DFT results

We ran r²SCAN+rVV10 on the reaction O-H* + MoO2Cl2 → O-MoO2Cl* + HCl at a full inhibitor layer of acetic acid (bound by AcOH + OH* → C2H3O2* + H2O; 3.4 per nm²), less one molecule per cell, on amorphous SiO₂ surface with an OH density of 4.1 nm⁻² (1.45 nm² cell) (remark: an unconfirmed saddle; one patch of a glass that a learned potential made; the slab has a lower form) and found that its reacting H–Cl bond distance at the saddle point is 1.48 Å, its reacting Mo–O bond distance at the saddle point is 2.04 Å, its reacting O–H bond distance at the saddle point is 1.28 Å and its reacting Mo–Cl bond distance at the saddle point is 2.85 Å.
When the gas-phase reaction SnH3(SiMe3) → SnH2 + SiHMe3 is calculated with ωB97M(2)//PBE0-D3(BJ) (remark: not checked against measurements), the ΔH_298K for the reaction is 98.5 kJ mol⁻¹.